Computed values

PBEsol on HSE06 geometries gives the Si_Ga–Cd_Ga center in GaN (gallium nitride) (charge +1, spin 1/2, about C1 symmetry, nucleus: Ga with 4 N at 1.93 to 1.95 Å, 1.95 Å from the atom with the most spin, the lower in isotropic coupling's size of 2 such) an e²qQ/h for ⁶⁹Ga of 10.4 MHz and a net spin within the atom's Voronoi cell of -0.001 electrons.